{"formula": "a free-standing (101) film of 8 cation layers cut from polar orthorhombic (Pca21) HfO2", "case": "polar axis c, with 3 × (O added as a peroxide) on each face per 36 Å² cell", "xc": "r2SCAN+rVV10", "remark": "not checked against measurements; it may have no barrier to the lower form; only metastable", "effective coordination number (ECN) in cation layer 1, counting from the positively polarised face": 6.8, "effective coordination number (ECN) in cation layer 2, counting from the positively polarised face": 6.5, "effective coordination number (ECN) in cation layer 3, counting from the positively polarised face": 6.4, "effective coordination number (ECN) in cation layer 4, counting from the positively polarised face": 6.5, "effective coordination number (ECN) in cation layer 5, counting from the positively polarised face": 6.4, "effective coordination number (ECN) in cation layer 6, counting from the positively polarised face": 6.6}
{"formula": "a free-standing (010) film of 6 cation layers cut from polar orthorhombic (Pca21) ZrO2", "case": "polar axis c, 2×1 cell, bare", "xc": "r2SCAN+rVV10", "remark": "not checked against measurements", "CN_eff (cation layer 1 from the surface, two-face average)": 5.1, "CN_eff (cation layer 2 from the surface, two-face average)": 6.5, "CN_eff (cation layer 3 from the surface, two-face average)": 6.7}
{"formula": "vacuum-separated Hf0.5Zr0.5O2 (101) slab containing 8 cation planes and constructed from the non-centrosymmetric orthorhombic structure (space group Pca2_1)", "case": "polar axis c, Hf and Zr in alternate planes, at -3% biaxial strain, bare, faces named by its polarization as cut", "xc": "r2SCAN+rVV10", "remark": "not checked against measurements; the film left that phase as it relaxed, and what it became depends on the search", "effective coordination number (ECN) in cation layer 1, counting from the positively polarised face": 4.8, "effective coordination number (ECN) in cation layer 2, counting from the positively polarised face": 6.3, "effective coordination number (ECN) in cation layer 3, counting from the positively polarised face": 6.3, "effective coordination number (ECN) in cation layer 4, counting from the positively polarised face": 6.3, "effective coordination number (ECN) in cation layer 5, counting from the positively polarised face": 6.2, "effective coordination number (ECN) in cation layer 6, counting from the positively polarised face": 6.2}
{"formula": "a free-standing (0001) film of 6 cation layers cut from hexagonal (P-3m1) La2O3", "case": "indexed on a 3.9 × 3.9 × 6.1 Å cell, bare", "xc": "r2SCAN+rVV10", "remark": "not checked against measurements", "CN_eff (cation layer 1 from the surface, two-face average)": 4.9, "CN_eff (cation layer 2 from the surface, two-face average)": 6.0, "CN_eff (cation layer 3 from the surface, two-face average)": 6.0}